Calculations on tricarbonyl(trimethylenemethane)ruthenium adsorbed on a full inhibitor layer of aniline (bound by aniline → C6H6N* + ½ H2; 2.6 per nm²) on bare molybdenum(110) (A = 1.54 nm² per cell) with transition-state theory on optB88-vdW//r2SCAN+rVV10 (remark: not checked against measurements; with estimated vibrations) yield a log10(k_des/s⁻¹) for molecular desorption at 150 °C of 11.7 and a log10(k_des/s⁻¹) for molecular desorption at 250 °C of 12.8. With a collision-limit estimate on PBE0-D3(BJ), we obtain for the gas-phase reaction Mo(CO)5(PMe3) → Mo(CO)4(PMe3) + CO (remark: not checked against measurements) a log₁₀ of the upper-bound high-pressure-limit rate coefficient in s⁻¹ at 200 °C of -1.9, a log₁₀ of the upper-bound high-pressure-limit rate coefficient in s⁻¹ at 300 °C of 1.5 and a log₁₀ of the upper-bound high-pressure-limit rate coefficient in s⁻¹ at 400 °C of 3.9. Calculations on single Li atom on suspended single-layer GaSe with one V_Se in the top face (transition-state structure for through-plane migration across the sheet) with r2SCAN+rVV10 yield a ΔE_def(sheet) of 1.08 eV. Calculations on the reaction [C2H5O]* + MoO2Cl2 → Cl* + [C2H5O]MoO2Cl at a full inhibitor layer of ethanol (bound by EtOH + OH* → C2H5O* + H2O; 5.4 per nm²) on amorphous Al2O3 with 7.2 OH per nm² (1.11 nm² cell, gas at 10 Pa) with transition-state theory on HSE06-D3(BJ)//r2SCAN+rVV10 (remark: not checked against measurements; an unconfirmed saddle; one patch of a glass that a learned potential made; the separated products may be too high; the slab has a lower form; with estimated vibrations) yield a log10 of net reaction events per site per second at 250 °C, disregarding competing reactions of 4.1, a log10 of net reaction events per site per second at 400 °C, disregarding competing reactions of 3.3 and a log10 of net reaction events per site per second at 550 °C, disregarding competing reactions of 2.5. Calculations on O_i at the Σ5 (310)[001] STGB of CsCl-type NiAl (solute coverage of one atom per 0.78 nm²) with RPBE (remark: not checked against measurements) yield a Rice-Wang change in work of separation per solute atom, solute at its most stable site on either fracture surface (negative if embrittling) of -1.43 eV. With binary-encounter-Bethe (BEB) theory on Hartree-Fock orbitals with an ωB97M-V threshold, we obtain for gaseous C7F8 (name: octafluorotoluene) a maximum of the total ionization cross section σ_ion(E) for electron collisions of 16.5 Å². With transition-state theory on rev-vdW-DF2//r2SCAN+rVV10 (no better than guessing on published processes), we obtain for the initial uptake of bis(ethylcyclopentadienyl)ruthenium after the inhibitor (diethylamino)trimethylsilane (100 Pa; a full layer wherever it stays) on bare Cu(111) versus methylated amorphous SiO2 (SiOCH model) with 2.8 Si-CH3 per nm² and 1.4 OH per nm² (precursor partial pressure 10 Pa) (remark: this method missed its lab check on sticking probabilities; first steps on ideal surfaces, not a film's selectivity; one patch of a glass that a learned potential made; the limits are for a further step that takes 1 s or no time; the slab may have a lower form; this approach missed its lab check on selectivity; uptake on Cu(111) may be too high) a lower bound on log10(r_uptake on Cu(111) / r_uptake on SiOCH) at 150 °C of 21.1, a lower bound on log10(r_uptake on Cu(111) / r_uptake on SiOCH) at 250 °C of 16.3, a lower bound on log10(r_uptake on Cu(111) / r_uptake on SiOCH) at 350 °C of 13.6, an upper bound on log10 of the uptake-rate ratio, Cu(111) to SiOCH, at 150 °C of 23.3, an upper bound on log10 of the uptake-rate ratio, Cu(111) to SiOCH, at 250 °C of 18.1 and an upper bound on log10 of the uptake-rate ratio, Cu(111) to SiOCH, at 350 °C of 15.0. With r2SCAN+rVV10, we obtain for one Sn atom on free-standing graphene with a six-atom hole (one ring) (where it lands) a net atomic charge of Sn from Bader analysis of 1.09 e, a Hirshfeld magnetic moment of Sn of 0.00 μB, a total magnetisation of 0 μB and a d_min(Sn–C) of 2.21 Å. With a collision-limit estimate on ωB97M(2)//PBE0-D3(BJ), we obtain for the gas-phase reaction Ba(OH)2 → Ba(OH) + OH (remark: not checked against measurements) a log₁₀ of the upper-bound high-pressure-limit rate coefficient in s⁻¹ at 200 °C of -31.3, a log₁₀ of the upper-bound high-pressure-limit rate coefficient in s⁻¹ at 300 °C of -23.0 and a log₁₀ of the upper-bound high-pressure-limit rate coefficient in s⁻¹ at 400 °C of -17.1. With r2SCAN-D4//ωB97X-D3(BJ), we obtain for the gas-phase dissociative electron attachment e⁻ + PH(tBu) → PH⁻ + tBu (remark: not checked against measurements) a thermodynamic energy threshold E_thr at 0 K of 1.37 eV. With RPBE on r2SCAN+rVV10 geometries, we obtain for a short-circuited TaC(111)/AlN(0001)/TaC(111) capacitor with a wurtzite film and Ta-terminated electrodes (MFM stack with abrupt interfaces, single-domain FE of 8 cation layers, rock-salt-phase TaC strained to the FE lattice) (remark: the same calculation in r2SCAN+rVV10 missed its lab check; includes any change in the interface's bonding) a change in electron Schottky barrier height on polarization reversal (P away from minus toward the electrode) of 0.78 eV. With CCSD(T)//ωB97X-D3(BJ), we obtain for electron-impact ion-pair formation from gas-phase InFI giving InF⁺ and I⁻ (remark: not checked against measurements) a thermodynamic energy threshold E_thr at 0 K of 7.76 eV.